Computed values

Q: What does DFT (PBEsol) give for a CuInP2S6-type monolayer of CuBiP2Se6 at the transition state of uniform reversal with its dipole like the polar form's (the polar form is taken with its dipole pointing up, in an applied vertical field D/ε0, positive upward, atoms held fixed) (remark: not checked against measurements)?
A: The energy relative to its polar form at -2 V/nm is 30.42 meV per 10-atom cell, the energy relative to its polar form at -1 V/nm is 33.47 meV per 10-atom cell, the energy relative to its polar form at -0.4 V/nm is 35.35 meV per 10-atom cell, the energy relative to its polar form at 0 V/nm is 36.62 meV per 10-atom cell, the energy relative to its polar form at 0.4 V/nm is 37.90 meV per 10-atom cell and the energy relative to its polar form at 1 V/nm is 39.85 meV per 10-atom cell.